Simulation summary

According to r2SCAN, substitutional Bi on the Si site in barium disilicide (BaSi2) in P4_332, cubic (substituted fraction x = 1/32) has a substitution energy E_sub of 0.5 eV.